Simulation summary

* Sc4BBrCl4 (space group C2/m), (010) surface, t_film = 3.6 Å: HSE06 computed minimum direct energy gap 0.977 eV
* BaPdS2 (space group Cmcm), (110) surface, t_film = 17.0 Å: HSE06 computed minimum direct energy gap 1.577 eV
* Tl2PbI4 (space group C2/m): HSEsol computed minimum direct energy gap 2.661 eV
* LaCuO3 (space group Pbcm), (100) surface, t_film = 8.0 Å: r²SCAN+D3(BJ) computed minimum direct energy gap 0.958 eV